DFT results

crystal & system & method & remark & result \\
\hline
Si(100)-(2×1) passivated with one F per dimer atom (two per dimer) & etch step (*Ge)SiF3 + F(g) → *Ge• + SiF4(g) (F• breaking the last Si-Ge back bond, from the Si side; once the site has reacted with 2 F2; Ge in place of two of the site's Si neighbours), simulation cell with a 1.18 nm² cross-section parallel to the surface & HSE06-D3(BJ)//r²SCAN+rVV10 with a CCSD(T) cluster correction & this method missed its lab check on barriers; no saddle was found; other bonds change too; semilocal DFT tends to lower or remove radicals' barriers & maximum energy climb along the path through desorption, from any state to a later one 0.42 eV \\
outward diffusion of C at the Al/Rh-terminated RhAl(110) surface & 1.3 C atoms/nm², from its most stable site up to 2.15 Å deep to that on the surface & RPBE on rescaled rev-vdW-DF2 geometries & not checked against measurements; a lower route may have been missed & overall activation barrier E_a (not ZPE-corrected) 0.22 eV \\
Cl/Si(001)-(2×1) surface & reaction AsH3(g) + Cl* → AsH2* + HCl(g) (exchange with a surface group; the two bonds swap partners) at a surface Ge atom next to Si, calculated in a cell of 2.36 square nanometers & HSE06-D3(BJ)//r²SCAN+rVV10 with a CCSD(T) cluster correction & not checked against measurements; includes a rearrangement after desorption & largest energy rise from any state to any later state along the reaction coordinate, including product desorption 0.96 eV \\
inward hydrogen diffusion at TiSi₂(111) (C54 phase, Si-terminated) & axes a < b < c, the most weakly bound atom of an adsorbed layer of 10.3 H atoms/nm² (7 per cell), with the others left on the surface, from its most stable site on the surface to that up to 2.15 Å deep & RPBE on rescaled rev-vdW-DF2 geometries & not checked against measurements; the clean surface is partly reconstructed; the shallow and deep sites lie at nearly one depth; the layer reconstructs the surface, and other reconstructions may be lower & overall activation barrier E_a (not ZPE-corrected) 1.06 eV \\
fluorinated anatase TiO₂(101) with an F coverage of 10.3 nm⁻² & ligand transfer F* + SiCl2(CH3)2 → Cl* + SiFCl(CH3)2, which hands Cl to a top Ti atom (originally bonded to 4 O and 2 F), simulation cell with a 1.16 nm² cross-section parallel to the surface & r²SCAN+rVV10 & this method missed its lab check on barriers; includes a rearrangement after desorption & maximum energy climb along the path through desorption, from any state to a later one 1.27 eV \\
outward O diffusion at Ru(0001) & 1.7 O/nm², subsurface (≤ 2.15 Å deep) → surface, most stable site of each & r²SCAN+rVV10 on rescaled rev-vdW-DF2 geometries & - & overall activation barrier E_a (not ZPE-corrected) 0.52 eV \\
boron in-diffusion at Pt(111) & 2.1 B atoms per nm², from the lowest-energy adsorption site to the lowest-energy subsurface site at depth ≤ 2.15 Å & rev-vdW-DF2 & not checked against measurements & overall activation barrier E_a (not ZPE-corrected) 0.07 eV; ZPE correction to the activation energy -0.02 eV; pre-exponential factor at 300 °C 7.3e+12 s⁻¹ \\
O in-diffusion at Al-terminated Al₃Ti(110) & 1.4 O atoms per nm², from the lowest-energy adsorption site to the lowest-energy subsurface site at depth ≤ 2.15 Å & RPBE on rescaled rev-vdW-DF2 geometries & not checked against measurements & overall activation barrier E_a (not ZPE-corrected) 1.88 eV \\